{"formula": "CaNb2O4 (calcium niobium oxide)", "sg": "#57", "case": "holes in the valence band", "xc": "r2SCAN+SOC", "maximum PF/τ at 300 K [×10¹⁰ W/(m K² s)]": 3.4, "maximum PF/τ at 600 K [×10¹⁰ W/(m K² s)]": 9.2, "maximum PF/τ at 900 K [×10¹⁰ W/(m K² s)]": 16}
{"formula": "Ho2O2S", "sg": "#164", "case": "negative charge carriers (e⁻)", "xc": "r2SCAN+SOC", "maximum PF/τ at 600 K with a Seebeck coefficient of at least 100 μV/K in magnitude [×10¹⁰ W/(m K² s)]": 20}